DFT results

Calculations on MgCrSi$_4$O$_{10}$ (space group P4/ncc) with r²SCAN+U yield a maximum integrated spin magnetization within an atomic sphere of 3.08 μB and an energy of the most stable non-altermagnetic spin configuration with respect to the most stable altermagnetic one of -0.3 meV per magnetic atom.
With DFT (r2SCAN), we obtain for AgPtSbO$_6$ (space group P-31c) a maximum integrated spin magnetization within an atomic sphere of 0.45 μB, an average spin splitting within 1 eV below the valence band maximum of 0.030 eV, an average spin splitting in the lowest 1 eV of unoccupied states of 0.027 eV, a maximum spin polarisation of the current of 0.0 % and an energy of the most stable non-altermagnetic spin configuration with respect to the most stable altermagnetic one of 11 meV per magnetic atom.